bixbyite In2O3 (Ia-3, No. 206), O–W defect pair (O_i–W_In), charge +3, C1 symmetry by RPBE at r2SCAN's lattice -> d(O–O) at the defect 1.474 Å
OH-terminated anatase TiO2(001) (4.7 terminal OH nm⁻²), O atom (bonded to O, and to Ti of the surface) of intact adsorbed O3, coverage 0.78 per nm² by r2SCAN+rVV10 (remark: the real surface's full reconstruction is left out) -> oxygen–oxygen bond length 1.27 Å, O–Ti(surf) bond length 2.50 Å, perpendicular height above the outermost heavy atom of the adsorbate-free substrate 0.6 Å